DFT results

At the RPBE//rev-vdW-DF2 level, the reaction AlH(CH3)Cl* → AlH(CH3)* + Cl* on Al-terminated Al3Ti(110) shows an energy barrier for the surface reaction from the adsorbed initial state of 0.20 eV and an apparent activation energy relative to the gas-phase reactant of -0.93 eV.
At the optB88-vdW//r²SCAN+rVV10 level, the reaction Hf(NMe2)4 → Hf(NMe2)3* + NMe2* (Hf(NMe2)4 = tetrakis(dimethylamido)hafnium) at a full inhibitor layer of 1-hexyne (bound by BuCCH → C6H9* + ½ H2; 6.3 per nm²), less one molecule per cell, on clean Ru(0001) (A = 1.57 nm² per cell) (remark: not checked against measurements; from a constrained structure, not a true saddle) shows a transition-state level, with the zero of energy at the separated reactants of 5.10 eV, a reaction barrier from the adsorbed state of 5.89 eV and a shift of the transition-state energy by the inhibitor, inhibited less uninhibited surface, each at its best site of 7.66 eV.
At the hybrid DFT (HSE06) level, a substitutional Pt impurity at the Ga site in gallium(III) arsenide (charge state -1) (remark: rough, as its electronic state depends on the k-points; the force constants are rough) shows a stretching force constant between platinum and each of its 4 nearest arsenic atoms of 7.2 eV/Å².
At the optB88-vdW//rev-vdW-DF2 level, MoO(OH)Br$_{2}$* dissociation to MoOBr$_{2}$* + OH* on Mo$_{3}$Si(110)-Si (remark: the same calculation in rev-vdW-DF2 missed its lab check) shows an energy barrier for the surface reaction from the adsorbed initial state of 0.33 eV.
At the hybrid DFT (HSE06) level, a substitutional Mo impurity at the Al site in monoclinic InAl$_{7}$N$_{8}$ [Cm, monoclinic] (ordered compound, not a random alloy, Wyckoff site 4b, 4 × N at d$_{avg}$ = 1.90 Å) shows a zero-phonon transition energy for electron capture by the q = +2 defect of 2.96 eV, a structural relaxation energy after a defect of charge +2 captures an electron of 0.71 eV, a mean phonon energy of the q → q − 1 electron-capture transition with q = +2 of 94 meV, a lower bound on the Huang–Rhys factor S for electron capture in charge state +2 of 7.6, a classical electron capture barrier for charge state +2 of 1.77 eV and a luminescence band maximum for radiative capture of an electron by the defect with charge +2 of 2.25 eV.
At the HSE06 ΔSCF on r²SCAN+rVV10 geometries level, a surface Hf atom (bonded to 5 O, and to Cl of the adsorbate; 0.8 Å below the adsorbate-free surface's top heavy atom; Hf-O 1.98 to 2.53 Å, Hf-adsorbate Cl 2.57 Å) beside reacted BCl3 (split into BCl2 (on Hf and O) and Cl (on Hf)) on bare m-HfO$_{2}$(001) surface (at a coverage of 0.95/nm²) (remark: its lab check passed, but had no case like this; the surface is metastable, as it has a lower form; other products may be lower; less sure for a transition metal in a compound) shows a Hf 4f7/2 core-level shift with respect to the substrate line of -0.12 eV.
According to DFT (r2SCAN), Ag-for-Ta substitution in amorphous TaC (mean across local environments, one per site) (remark: not checked against measurements; a learned potential made the glass) has a substitution energy relative to bulk Ag and bulk Ta of 3.37 eV.
At the rev-vdW-DF2 level, the reaction cyclo[CCCH2CHCHCHCH2CH]* + O* → cyclo[CCCH2CHCHCCH2CH]* + OH* on Rh(111) (remark: not checked against measurements) shows a reaction energy relative to isolated adsorbed species, without coadsorbate interactions of 0.21 eV.
At the PBE0-D3(BJ) on r²SCAN+rVV10 geometries level, the reaction C=C + H2O → C(OH)-CH of one molecule with one C=C bond in a-C:H (36 at.% H, C$_{96}$H$_{54}$) (at one 1.33 Å bond picked as typical, with the attacked C bonded to 3 C, and the double bond's other C to 3 C at angles of 108° and 125° to the bond) (remark: barely checked against measurements; the glass is a bond-switching model; probably about 0.2 eV too low, to judge by coupled cluster on molecules; the highest of 2 saddles) shows a transition-state energy relative to the gas-phase molecule and pristine glass of 2.82 eV and an energy barrier relative to the most stable pre-reaction complex at the bond of 2.95 eV.
According to rev-vdW-DF2//r²SCAN+rVV10, SiH3(NEt2) adsorbed on amorphous Al2O3 with 7.2 OH per nm² (coverage 0.90 per nm², intact) (remark: not checked against measurements; one small patch, and a learned potential made the glass; the surface is metastable, as it has a lower form) has a ΔE$_{ads}$ (negative means binding) of -1.09 eV.
At the ωB97M-V//r²SCAN+rVV10 level, the reaction Hf(acac)3* + F* + Hacac(g) → Hf(acac)4* + HF(g) at the added Hf atom (originally bonded to 6 F) on HfF$_{4}$(100) with a single HfF$_{4}$ unit added (surface area of 1.52 nm² per cell) (remark: not checked against measurements; a state may be metastable; crowded by its periodic images) shows a reaction energy of the ligand's uptake of 0.66 eV.
According to DD-r²SCAN, a complex of a substitutional As impurity at the Ge site and a vacant O site in rutile germania [P4$_{2}$/mnm, tetragonal] (ground-state structure at each charge state q) (remark: not checked against measurements) has an algebraically smallest eigenvalue of P$_{ij}$, the elastic dipole tensor, in the -1 charge state with E$_{F}$ at the valence-band edge (positive if the crystal expands) of 9.3 eV, a middle principal elastic dipole moment at charge -1, Fermi level at VBM (sign convention: positive expands the crystal) of 9.7 eV and a largest elastic dipole eigenvalue at charge -1, Fermi energy at the valence-band maximum (positive if the lattice expands) of 12.5 eV.
At the ωB97M-V//ωB97X-D3(BJ) level, the gas-phase fragmentation [SnCl$_{2}$(CO)]⁻ (weakly associated fragments) → [SnCl$_{2}$]⁻ + CO (remark: not checked against measurements) shows a D(0 K) of 0.11 eV.
According to ωB97M-V//ωB97X-D3(BJ), gaseous SnO2 (name: tin dioxide) has an O 2p character of the orbital vacated on vertical ionization of 94 %, a Sn 5p character of the orbital vacated on vertical ionization of 4 % and a root-mean-square radius of the orbital emptied on vertical ionisation of 1.4 Å.
At the PBEsol on r²SCAN+rVV10 geometries level, a Pca2_1 Hf$_{0.5}$Zr$_{0.5}$O$_{2}$ (111) slab in vacuum (5 cation layers) (P along c, Hf and Zr ordered on alternate planes, Cl substituted for 1 O per 45 Å² on each face, 2 Cl per O removed) (remark: not checked against measurements) shows a polymorph energy of the bulk from which the slab was cut, measured from the monoclinic (P21/c) bulk of 55.2 meV per cation.
According to r²SCAN + T-matrix and Boltzmann transport, a substitutional In impurity at the Al site in aluminum arsenide (defect charge q = 0, n$_{def}$ = 1 × 10^20 cm^-3, T = 300 K, RTA solution) (remark: this method missed its lab check) has a vibrational frequency below which modes carry 50% of the phonon heat flux of 2.6 THz and a phonon mean-free-path threshold below which 50% of heat conduction occurs of 160 nm.